Crystal  Symmetry  Case  Theory  Remark  Result
Mn2Fe6GeAs7  Pm  (10-1) surface  RPBE  on the second side of (10−1), nearest to Fe  RPBE activation energy for H2 dissociation from the gas phase 0.24 eV; RPBE energy of the H2 dissociation transition state relative to the gas-phase molecule and clean surface 0.24 eV
Rh7CuGe8(021)  Pm  -  RPBE  on the second side of (021), next to Rh  RPBE activation energy for H2 dissociation from the gas phase 0.23 eV; RPBE energy of the H2 dissociation transition state relative to the gas-phase molecule and clean surface 0.23 eV; RPBE energy of H2 fragments coadsorbed on neighboring sites 0.18 eV
Ca2MgPd2(112)  Immm  -  RPBE  on (112), next to Pd  RPBE activation energy for H2 dissociation from the gas phase 0.38 eV; RPBE energy of the H2 dissociation transition state relative to the gas-phase molecule and clean surface 0.38 eV
chalcopyrite CuInS2  I-42d  (110) surface  RPBE  on (110), next to In and S  RPBE activation energy for H2 dissociation from the gas phase 0.94 eV; RPBE energy of the H2 dissociation transition state relative to the gas-phase molecule and clean surface 0.94 eV; RPBE energy of H2 fragments coadsorbed on neighboring sites 0.04 eV
Ta3W4C3(001)  I4/mmm  -  RPBE  on the second side of (001), next to C and Ta  RPBE activation energy for H2 dissociation from the gas phase 0.37 eV; DFT-RPBE H2 dissociation barrier relative to the adsorbed molecule 0.46 eV; RPBE energy of the H2 dissociation transition state relative to the gas-phase molecule and clean surface 0.37 eV; RPBE energy of H2 fragments coadsorbed on neighboring sites 0.14 eV
CoPt2(001)  C2/m  -  RPBE  on the second side of (001), next to Pt  RPBE activation energy for H2 dissociation from the gas phase 0.36 eV; RPBE energy of the H2 dissociation transition state relative to the gas-phase molecule and clean surface 0.36 eV; RPBE energy of H2 fragments coadsorbed on neighboring sites -0.05 eV
Li2MgPd2(001)  I4/mmm  -  RPBE  on (001), next to Li and Pd  RPBE activation energy for H2 dissociation from the gas phase 0.84 eV; RPBE energy of the H2 dissociation transition state relative to the gas-phase molecule and clean surface 0.84 eV